cubic Sm3Cu3Sb4 [I-43d, #220], magnesium substituting for copper (Mg(Cu)); a hydrogen-like model (on r²SCAN's band mass) (remark: a hydrogen-like estimate; 4f levels left out); donor energy level below the bottom of the conduction band 0.00 eV; ionization energy of the deepest defect level, measured from the nearer band edge 0.00 eV
Ruddlesden-Popper SrLa2Al2O7, chlorine interstitial defect (Cl(i)); r²SCAN, against HSE06's band edges; donor energy level below the bottom of the conduction band 3.43 eV; ionization energy of the deepest defect level, measured from the nearer band edge 1.62 eV; defect acceptor level above the valence band edge 1.62 eV